DFT results

When AlN with dual cation substitution by Zn (16.7%) and Zr (16.7%) in the layered-hexagonal (h-BN-type) phase, layers held planar (+1% biaxial strain relative to the wurtzite phase's (0001) plane, one Al₃₂Zn₈Zr₈N₄₈ SQS cell) is calculated with r2SCAN+rVV10, the effective number of nearest neighbors of Al is 3.6, the average bond length of Al is 1.863 Å, the effective number of nearest neighbors of Zn is 3.5, the average bond length of Zn is 1.969 Å, the effective number of nearest neighbors of Zr is 4.2 and the average bond length of Zr is 2.055 Å.
We ran r2SCAN+rVV10 on Mg+Sn co-substituted rocksalt AlN (cation-site fractions: 8.33% Mg, 8.33% Sn) (zero stress, one Al₄₀Mg₄Sn₄N₄₈ special quasirandom structure (SQS)) and found that its effective number of nearest neighbors of Al is 5.9, its average bond length of Al is 2.037 Å, its effective number of nearest neighbors of Sn is 6.0, its average bond length of Sn is 2.117 Å, its effective number of nearest neighbors of Mg is 5.9 and its average bond length of Mg is 2.128 Å.
When zinc-blende-type AlN alloyed with B and Gd at cation fractions of 8.33% and 8.33%, respectively (zero stress, one Al₄₀B₄Gd₄N₄₈ special quasirandom structure (SQS)) is calculated with r2SCAN+rVV10, the effective number of nearest neighbors of Al is 4.0, the average bond length of Al is 1.896 Å, the effective number of nearest neighbors of Gd is 4.0, the average bond length of Gd is 2.204 Å, the effective number of nearest neighbors of B is 3.6 and the average bond length of B is 1.652 Å.
We ran r2SCAN+rVV10 on zinc-blende-type Al₀.₇₅Sc₀.₂₅N alloyed with Ca and Zr at cation fractions of 8.33% and 8.33%, respectively (zero stress, one Al₂₈Sc₁₂Zr₄Ca₄N₄₈ special quasirandom structure (SQS)) and found that its effective number of nearest neighbors of Al is 4.0, its average bond length of Al is 1.920 Å, its effective number of nearest neighbors of Sc is 3.9, its average bond length of Sc is 2.071 Å, its effective number of nearest neighbors of Ca is 4.0 and its average bond length of Ca is 2.280 Å.
When rock salt Al0.67Sc0.33N with Ca on 4.17% of the cation sites and Hf on 4.17% of the cation sites (stress-free, one quasi-random Al28Sc16Hf2Ca2N48 cell) is calculated with r2SCAN+rVV10, the effective number of nearest neighbors of Al is 5.8, the average bond length of Al is 2.085 Å, the effective number of nearest neighbors of Sc is 5.9, the average bond length of Sc is 2.177 Å, the effective number of nearest neighbors of Ca is 5.9 and the average bond length of Ca is 2.276 Å.
When layered hexagonal (held flat) AlN with Li on 2.08% of the cation sites and Si on 4.17% of the cation sites (stress-free, one quasi-random Al45Si2LiN48 cell) is calculated with r2SCAN+rVV10, the effective number of nearest neighbors of Al is 4.7, the average bond length of Al is 1.942 Å, the effective number of nearest neighbors of Si is 4.5, the average bond length of Si is 1.832 Å, the effective number of nearest neighbors of Li is 4.8 and the average bond length of Li is 2.060 Å.
When zinc-blende-type AlN alloyed with Sr and Ge at cation fractions of 8.33% and 8.33%, respectively (zero stress, one Al₄₀Sr₄Ge₄N₄₈ special quasirandom structure (SQS)) is calculated with r2SCAN+rVV10, the effective number of nearest neighbors of Al is 3.9, the average bond length of Al is 1.900 Å, the effective number of nearest neighbors of Ge is 3.9, the average bond length of Ge is 1.891 Å, the effective number of nearest neighbors of Sr is 4.0 and the average bond length of Sr is 2.351 Å.
When AlN with dual cation substitution by Zn (16.7%) and Ti (16.7%) in the layered-hexagonal (h-BN-type) phase, layers held planar (+1% biaxial strain relative to the wurtzite phase's (0001) plane, one Al₃₂Zn₈Ti₈N₄₈ SQS cell) is calculated with r2SCAN+rVV10, the effective number of nearest neighbors of Al is 3.7, the average bond length of Al is 1.855 Å, the effective number of nearest neighbors of Zn is 3.7, the average bond length of Zn is 1.956 Å, the effective number of nearest neighbors of Ti is 4.0 and the average bond length of Ti is 1.913 Å.